DFT results

Within RPBE, Ge (Fd-3m) (under a constant hydrostatic pressure of 8 GPa, in tension along [111], other stresses relaxed, stress and strain counted from the hydrostatic state) is found to have a true tensile stress at 1% strain of 1.60 GPa, a true tensile stress at 2.5% strain of 3.86 GPa, a true tensile stress at 5% strain of 7.34 GPa, a true tensile stress at 7.5% strain of 10.5 GPa, a true tensile stress at 10% strain of 13.2 GPa and a true tensile stress at 12.5% strain of 15.1 GPa. Within DFT (r2SCAN), W (tungsten) (Im-3m, No. 229) (uniaxial strain εzz, z ⊥ (110), εxx = εyy = εxy = 0) (remark: past the first instability in r2SCAN) is found to have a true tensile stress at 24% strain of 55.4 GPa, a true tensile stress at 27% strain of 56.1 GPa, a true tensile stress at 30% strain of 55.9 GPa and a true tensile stress at 33% strain of 54.9 GPa. Ta (tantalum) (Im-3m, No. 229) ([111] tensile test at a constant confining pressure of 8 GPa, other stresses relaxed, stress and strain measured from the hydrostatically compressed state) was studied in RPBE (remark: past the first instability in r2SCAN), where its true tensile stress at 22.5% strain equals 25.8 GPa, its true tensile stress at 25% strain equals 27.7 GPa, its true tensile stress at 27.5% strain equals 29.3 GPa, its true tensile stress at 30% strain equals 30.6 GPa, its true tensile stress at 32.5% strain equals 31.3 GPa and its true tensile stress at 35% strain equals 31.6 GPa. Cu (Fm-3m) (in tension along [100], other stresses relaxed) was studied in RPBE (remark: past the first instability in r2SCAN), where its true tensile stress at 40% strain equals 21.4 GPa and its true tensile stress at 42.5% strain equals 21.0 GPa. Within DFT (r2SCAN), Ir (iridium) (Fm-3m, No. 225) (uniaxial tension along [111] superimposed on a constant hydrostatic tensile stress of 2 GPa, other stress components relaxed, stress and strain relative to the hydrostatic state) (remark: past the first instability in r2SCAN) is found to have a true tensile stress at 7.5% strain of 36.3 GPa, a true tensile stress at 10% strain of 43.1 GPa, a true tensile stress at 12.5% strain of 46.9 GPa, a true tensile stress at 15% strain of 48.3 GPa, a true tensile stress at 17.5% strain of 48.6 GPa and a true tensile stress at 20% strain of 48.1 GPa. Within DFT (r2SCAN), NiAl (Pm-3m) (under a constant hydrostatic tension of 2 GPa, in tension along [111], other stresses relaxed, stress and strain counted from the hydrostatic state) (remark: past the first instability in r2SCAN) is found to have a true tensile stress at 12.5% strain of 21.8 GPa, a true tensile stress at 15% strain of 23.0 GPa, a true tensile stress at 17.5% strain of 23.7 GPa, a true tensile stress at 20% strain of 24.2 GPa, a true tensile stress at 22.5% strain of 24.5 GPa and a true tensile stress at 25% strain of 24.5 GPa. SiO2 (silica) (P3121, No. 152) (low-quartz structure, uniaxial strain ⊥ (10-10), laterally clamped) was studied in DFT (PBEsol), where its true tensile stress at 15% strain equals 20.5 GPa, its true tensile stress at 18% strain equals 26.1 GPa, its true tensile stress at 19.5% strain equals 28.8 GPa, its true tensile stress at 21% strain equals 31.5 GPa, its true tensile stress at 24% strain equals 36.3 GPa and its true tensile stress at 27% strain equals 40.6 GPa. Within RPBE, Ru (P63/mmc) (under a constant hydrostatic pressure of 4 GPa, in tension along [0001], other stresses relaxed, stress and strain counted from the hydrostatic state) (remark: past the first instability in r2SCAN) is found to have a true tensile stress at 10% strain of 41.0 GPa, a true tensile stress at 12.5% strain of 46.4 GPa, a true tensile stress at 15% strain of 49.2 GPa, a true tensile stress at 17.5% strain of 49.8 GPa, a true tensile stress at 20% strain of 49.5 GPa and a true tensile stress at 22.5% strain of 48.7 GPa. AlAs (aluminum arsenide) (F-43m, No. 216) ([111] tensile deformation with full transverse and shear relaxation) was studied in DFT (PBEsol), where its true tensile stress at 1% strain equals 1.25 GPa, its true tensile stress at 2.5% strain equals 3.10 GPa, its true tensile stress at 5% strain equals 6.03 GPa, its true tensile stress at 7.5% strain equals 8.73 GPa, its true tensile stress at 10% strain equals 11.0 GPa and its true tensile stress at 12.5% strain equals 12.9 GPa. Si (Fd-3m) (under a constant hydrostatic pressure of 4 GPa, in tension along [100], other stresses relaxed, stress and strain counted from the hydrostatic state) was studied in RPBE, where its true tensile stress at 27.5% strain equals 26.4 GPa. Within DFT (r2SCAN), TaAl3 (I4/mmm) (D022 structure, in tension along [110], other stresses relaxed) is found to have a true tensile stress at 1% strain of 3.09 GPa, a true tensile stress at 2.5% strain of 7.20 GPa, a true tensile stress at 5% strain of 12.9 GPa, a true tensile stress at 7.5% strain of 17.3 GPa, a true tensile stress at 10% strain of 20.7 GPa and a true tensile stress at 12.5% strain of 23.1 GPa. Within DFT (PBEsol), C (carbon) (Fd-3m, No. 227) ([110] tensile deformation with full transverse and shear relaxation) is found to have a true tensile stress at 1% strain of 11.2 GPa, a true tensile stress at 2.5% strain of 26.8 GPa, a true tensile stress at 5% strain of 49.6 GPa, a true tensile stress at 7.5% strain of 68.6 GPa, a true tensile stress at 10% strain of 84.1 GPa and a true tensile stress at 12.5% strain of 96.5 GPa. SiC (silicon carbide) (F-43m, No. 216) ([110] tensile deformation with full transverse and shear relaxation) was studied in DFT (r2SCAN), where its true tensile stress at 1% strain equals 4.78 GPa, its true tensile stress at 2.5% strain equals 11.5 GPa, its true tensile stress at 5% strain equals 21.4 GPa, its true tensile stress at 7.5% strain equals 29.9 GPa, its true tensile stress at 10% strain equals 36.9 GPa and its true tensile stress at 12.5% strain equals 42.8 GPa. Within DFT (r2SCAN), an ordered alloy with Sc on 1 of 8 In sites in InP (F-43m) (neutral In7ScP8 cell of symmetry F-43m, in tension along [111], other stresses relaxed) is found to have a true tensile stress at 1% strain of 0.98 GPa, a true tensile stress at 2.5% strain of 2.47 GPa, a true tensile stress at 5% strain of 4.90 GPa, a true tensile stress at 7.5% strain of 7.21 GPa, a true tensile stress at 10% strain of 9.25 GPa and a true tensile stress at 12.5% strain of 10.9 GPa. Within DFT (r2SCAN), TiSi2 (Fddd) (C54 structure, axes b < a < c, in tension along [110], other stresses relaxed) is found to have a true tensile stress at 17.5% strain of 11.6 GPa. Within DFT (PBEsol), BN (boron nitride) (F-43m, No. 216) ([110] tensile deformation with full transverse and shear relaxation) (remark: past the first instability in r2SCAN) is found to have a true tensile stress at 15% strain of 80.9 GPa, a true tensile stress at 17.5% strain of 85.7 GPa, a true tensile stress at 20% strain of 88.5 GPa, a true tensile stress at 22.5% strain of 89.4 GPa, a true tensile stress at 25% strain of 88.8 GPa and a true tensile stress at 27.5% strain of 86.5 GPa. WSi2 (tungsten disilicide) (I4/mmm, No. 139) (C11b-type, stress-relaxed [100] tensile test, constant hydrostatic P = 4 GPa, stress and strain referenced to the unstretched crystal at P) was studied in DFT (r2SCAN) (remark: past the first instability in r2SCAN), where its true tensile stress at 15% strain equals 42.2 GPa, its true tensile stress at 16.2% strain equals 42.2 GPa and its true tensile stress at 17.5% strain equals 39.5 GPa. A periodically ordered alloy containing 1 Fe_Al per 8 Al lattice sites in AlN (aluminum nitride) (P63mc, No. 186) (B4 parent lattice, cell formula Al7FeN8, cell symmetry P3m1, total charge 0, tensile axis [0001], uniaxial stress conditions) was studied in DFT (PBEsol), where its true tensile stress at 15% strain equals 39.4 GPa, its true tensile stress at 16.6% strain equals 40.1 GPa, its true tensile stress at 17.5% strain equals 39.7 GPa, its true tensile stress at 18.8% strain equals 38.8 GPa and its true tensile stress at 20% strain equals 36.2 GPa. GaAs (gallium arsenide) (F-43m, No. 216) ([211] tensile deformation with full transverse and shear relaxation) was studied in DFT (PBEsol), where its true tensile stress at 1% strain equals 1.11 GPa, its true tensile stress at 2.5% strain equals 2.74 GPa, its true tensile stress at 5% strain equals 5.27 GPa, its true tensile stress at 7.5% strain equals 7.57 GPa, its true tensile stress at 10% strain equals 9.53 GPa and its true tensile stress at 12.5% strain equals 11.1 GPa. Within DFT (r2SCAN), Ti (P63/mmc) (in tension along [0001], other stresses relaxed) (remark: in r2SCAN the structure is unstable, or nearly so, even before it's strained; sensitive to the electronic smearing) is found to have a true tensile stress at 15% strain of 17.0 GPa, a true tensile stress at 17.5% strain of 17.6 GPa, a true tensile stress at 20% strain of 18.4 GPa, a true tensile stress at 22.5% strain of 19.4 GPa, a true tensile stress at 25% strain of 20.6 GPa and a true tensile stress at 27.5% strain of 21.8 GPa.